DFT results

crystal; system; method; remark; result
α-cristobalite SiO2(101) with 4.9 Q³ silanols/nm²; "Si atom (in Cl4HOSi2; bonded to 3 Cl and Si) of the adsorbed product of the step O-Si(SiCl3)Cl2* + H2O → O-Si(SiCl3)Cl(OH)* + HCl (earlier: Si2Cl6 binds at O-H and loses Cl as HCl; SiCl3 = trichlorosilyl), coverage = 0.61/nm2"; HSE06 ΔSCF on r²SCAN+rVV10 geometries; "its lab check passed, but had no case like this; the product may have lower forms"; "Si 2p3/2 binding energy (referenced to the vacuum level of the adsorbate-free surface, calibrated to one measured line) 108.87 eV; Si 2p3/2 binding energy shift relative to the substrate peak 0.18 eV"
amorphous InGaZnO4; "O atom (bonded to 1 In, 2 Ga and 1 Zn; 3.36 Å from the defect) at an O vacancy holding one H (charge +1; as H on metal; the missing O was bonded to 1 In, 1 Ga and 2 Zn; nearest metals Ga at 2.0 Å, Zn at 2.2 Å, Zn at 2.4 Å, In at 3.0 Å and Ga at 3.1 Å)"; LAK on r²SCAN geometries; "such values missed their lab check; a learned potential made the glass; the sign means little, as η is near 1"; ¹⁷O quadrupole coupling C_Q (eQV_zz/h) 1.82 MHz